Calculated properties

Cu$_{3}$In$_{2}$AlO$_{6}$ (copper indium aluminum oxide) (C2/m, No. 12), at 3 GPa / PBE / relative change in volume ΔV/V$_{0}$ -2.262 %
PbAs$_{2}$O$_{6}$ (P$\bar{3}$1m, No. 162), at 7.5 GPa / PBEsol / relative change in volume ΔV/V$_{0}$ -5.508 %
Te (C2/m, No. 12), at 1 GPa / PBEsol / relative change in volume ΔV/V$_{0}$ -1.871 %
Ni4GeSi (P-6m2), at 2.5 GPa / PBEsol / relative change in volume ΔV/V$_{0}$ -1.144 %
BaScIr$_{6}$Si$_{4}$ (barium scandium iridium silicide) (P6/mmm, No. 191), at 12 GPa / PBEsol / relative change in volume ΔV/V$_{0}$ -5.113 %
CuO (P42/mmc), at 8 GPa / PBE / relative change in volume ΔV/V$_{0}$ -5.115 %
Si$_{4}$C$_{3}$Ge (P3m1, No. 156), at 4.5 GPa / rev-vdW-DF2 / relative change in volume ΔV/V$_{0}$ -6.046 %
In$_{2}$NBr (R3m, No. 160), at 2 GPa / PBEsol / relative change in volume ΔV/V$_{0}$ -5.874 %
Pb$_{2}$GaVO$_{6}$ (lead gallium vanadium oxide) (P4/mmm, No. 123), at 4 GPa / PBE / relative change in volume ΔV/V$_{0}$ -2.384 %
YbGeP2 (P3m1), at 1 GPa / PBEsol / relative change in volume ΔV/V$_{0}$ -3.795 %
RuCoSi$_{4}$ (ruthenium cobalt silicide) (P4/mmm, No. 123), at 12 GPa / PBE / relative change in volume ΔV/V$_{0}$ -5.815 %
GaAl$_{5}$P$_{3}$As$_{3}$ (P3m1, No. 156), at 2 GPa / r2SCAN / relative change in volume ΔV/V$_{0}$ -2.308 %
PbSnSTe (P4/mmm), at 1 GPa / r2SCAN / relative change in volume ΔV/V$_{0}$ -1.969 %
Nb-Mo-Ru compound Nb$_{2}$MoRu$_{9}$ (P4/mmm, No. 123), at 2 GPa / r2SCAN / relative change in volume ΔV/V$_{0}$ -0.664 %
B$_{2}$NP (P$\bar{3}$m1, No. 164), at 1 GPa / rVV10 / relative change in volume ΔV/V$_{0}$ -2.177 %
NbWAl6 (P4/mmm), at 12 GPa / r2SCAN / relative change in volume ΔV/V$_{0}$ -6.857 %